Simulation summary

According to r2SCAN, an O atom (bonded to 2 Ga and 1 Zn; 2.32 Å from the defect) at interstitial H (charge +1; as a hydroxyl; nearest metals Ga at 2.4 Å, Ga at 2.5 Å, Zn at 2.7 Å, Ga at 3.0 Å and Ga at 3.1 Å) in amorphous InGaZnO4 (remark: such values missed their lab check; a learned potential made the glass) has an electric quadrupole coupling constant C_Q of the O-17 nucleus of 5.67 MHz and an EFG asymmetry parameter η of 0.26.